Calculated properties

Calculations on rutile GeO2 (P42/mnm) doped with F on 1.04% of the O sites (7.5×10²⁰ cm⁻³) (periodic dopants in charge state q = 0, undoped lattice parameters from r2SCAN, w/o SOC) with TASK on r²SCAN geometries (remark: the same calculation in HSE06 missed its lab check) yield a calculated Eg(charged) − Eg(neutral) for the undoped host with as many extra electrons in jellium of -0.006 eV, an absorption-edge upshift ΔE (undoped host + jellium, same electron concentration n) of 0.987 eV, a m*e,opt of the undoped host at matched carrier density with jellium compensation of 0.427 m_0 and an unscreened plasma frequency of the undoped host with the same number of electrons in a jellium background of 1.55 eV. With r²SCAN, we obtain for heavily carbon-doped BAs (F-43m, 2.3×10²¹ dopant atoms/cm³ on 6.25% of the boron sites) (periodic dopants in charge state q = 0, undoped lattice parameters from r2SCAN, w/o SOC) (remark: the same calculation in HSE06 missed its lab check) a calculated Eg(charged) − Eg(neutral) for the undoped host with as many extra electrons in jellium of -0.019 eV, a m*e,opt of the undoped host at matched carrier density with jellium compensation of 0.404 m_0 and an unscreened plasma frequency of the undoped host with the same number of electrons in a jellium background of 2.79 eV. Calculations on 2H-MoSe2 (P63/mmc) with Zr on 4.17% of the Mo sites (6.7×10²⁰ cm⁻³) (bulk layered crystal, periodic array of neutral dopants, at the undoped r2SCAN+rVV10 lattice, no spin-orbit coupling) with LAK on r²SCAN+rVV10 geometries (remark: the same calculation in HSE06 missed its lab check) yield a calculated band gap change of the undoped host at the same hole concentration in a jellium background of 0.003 eV. With r²SCAN, we obtain for Be-substituted cubic BN (F-43m) ([Be] = 2.7×10²¹ cm⁻³, 3.12% of B sites) (periodic dopants in charge state q = 0, undoped lattice parameters from r2SCAN, w/o SOC) (remark: the same calculation in HSE06 missed its lab check) a calculated band gap change of the undoped host at the same hole concentration in a jellium background of 0.053 eV, a Drude effective mass of the pure host with as many valence-band holes on a homogeneous negative background of 0.729 m_0 and an unscreened ħω_p (undoped host, same hole concentration in jellium) of 2.24 eV. With r²SCAN on r²SCAN+rVV10 geometries, we obtain for 2H-WS2 (P63/mmc) with Cl on 2.08% of the S sites (7.7×10²⁰ cm⁻³) (bulk layered crystal, periodic array of neutral dopants, at the undoped r2SCAN+rVV10 lattice, site symmetry 3m, no spin-orbit coupling) (remark: the same calculation in HSE06 missed its lab check; another form is close in energy, and other methods may prefer it) a calculated Eg(charged) − Eg(neutral) for the undoped host with as many extra electrons in jellium of -0.003 eV. Calculations on F-43m CdTe containing 4.5×10²⁰ cm⁻³ of Cl_Te defects (3.12% of Te sites) (non-SOC calculation, ordered array of charge-neutral dopants, undoped r2SCAN+rVV10 cell parameters) with HSE06 on r²SCAN geometries (remark: this method missed its lab check) yield a calculated Eg(charged) − Eg(neutral) for the undoped host with as many extra electrons in jellium of -0.048 eV. With r²SCAN, we obtain for InAlP2 (P-4m2) with Mg on 6.25% of the In sites (6.8×10²⁰ cm⁻³) (ordered alloy, periodic array of neutral dopants, at the undoped r2SCAN lattice, no spin-orbit coupling) (remark: the same calculation in HSE06 missed its lab check) a calculated band gap change of the undoped host at the same hole concentration in a jellium background of 0.028 eV, a Drude effective mass of the pure host with as many valence-band holes on a homogeneous negative background of 0.666 m_0 and an unscreened ħω_p (undoped host, same hole concentration in jellium) of 1.19 eV. Calculations on InGaZnO4:Te (R3m, 11.1% substitution on the In site, [Te] = 1.4×10²¹ cm⁻³) (Ga and Zn ordered into separate layers, periodic C1h impurity centers in the neutral charge state, lattice vectors from r2SCAN before doping, SOC off) with LAK on r²SCAN geometries (remark: the same calculation in HSE06 missed its lab check; another form is close in energy, and other methods may prefer it) yield a calculated Eg(charged) − Eg(neutral) for the undoped host with as many extra electrons in jellium of 0.017 eV, an absorption-edge upshift ΔE (undoped host + jellium, same electron concentration n) of 1.343 eV, a m*e,opt of the undoped host at matched carrier density with jellium compensation of 0.465 m_0 and an unscreened plasma frequency of the undoped host with the same number of electrons in a jellium background of 2.01 eV.